{"compound": "CdI2-type HfS2", "system": "-2% uniaxial strain along [1-100]", "method": "PBE+D3(BJ)", "mean electron effective mass [electron masses]": 0.49}
{"compound": "Sr3ZrHfTiO9", "space_group": "Amm2", "system": "-1.5% biaxial strain in the (100) plane", "method": "r²SCAN", "mean electron effective mass [electron masses]": 0.76}
{"compound": "ordered Mg0.5Zn0.5O", "space_group": "P-6m2", "system": "-2.25% biaxial strain in the (10-10) plane", "method": "PBE+U", "mean electron effective mass [electron masses]": 0.27}
{"compound": "Cd1 O2 Sn1", "space_group": "P4mm", "system": "on the lattice of MgSnO2", "method": "LDA", "mean electron effective mass [electron masses]": 0.32}
{"compound": "ordered Sn0.5Ge0.5N", "space_group": "P2_1/c", "method": "PBEsol", "remark": "doubtful", "mean electron effective mass [electron masses]": 0.55}
{"compound": "Ge2 O8 Si1 Sn1", "space_group": "Pmm2", "method": "r²SCAN", "mean electron effective mass [electron masses]": 0.28}
{"compound": "Al1 Ga2 In1 O6", "space_group": "Cm", "system": "+1.6% biaxial strain in the (001) plane", "method": "PBE", "mean electron effective mass [electron masses]": 0.22}
{"compound": "ordered Mg0.25Zn0.75O", "space_group": "P3m1", "system": "+0.8% uniaxial strain along [1-100]", "method": "LDA", "mean electron effective mass [electron masses]": 0.21}
{"compound": "Al3 As1 Ga3 P5", "space_group": "Pmm2", "system": "+1% uniaxial strain along [100]", "method": "PBE", "mean electron effective mass [electron masses]": 0.18}
{"compound": "As1 O8 Sb1 Ta2", "space_group": "P1", "method": "r²SCAN", "mean electron effective mass [electron masses]": 1.43}
{"compound": "Ba2 Hf3 O9 Pb1", "space_group": "P4/mmm", "system": "+1.5% biaxial strain in the (110) plane", "method": "PBE", "mean electron effective mass [electron masses]": 0.89}
{"compound": "MgZn3SnO6", "space_group": "R3m", "system": "+1% uniaxial strain along [1-100], other dimensions held", "method": "PBE", "remark": "doubtful: the gap is so narrow that the bands may be inverted", "mean electron effective mass [electron masses]": 0.12}
{"compound": "ordered MoS0.25Se1.75", "space_group": "Pm", "system": "-0.75% biaxial strain in the (001) plane", "method": "rev-vdW-DF2", "remark": "doubtful", "mean electron effective mass [electron masses]": 0.54}
{"compound": "B2 N1 P1", "space_group": "R3m", "method": "PBE", "mean electron effective mass [electron masses]": 0.41}
{"compound": "Mo2 S6 W1", "system": "ultrathin sheet", "method": "RPBE+SOC", "mean electron effective mass [electron masses]": 0.41}
{"compound": "Ge1 N4 Sn2", "space_group": "P2_1/m", "system": "+2% biaxial strain in the (001) plane", "method": "PBE", "remark": "doubtful: the gap is so narrow that the bands may be inverted", "mean electron effective mass [electron masses]": 0.09}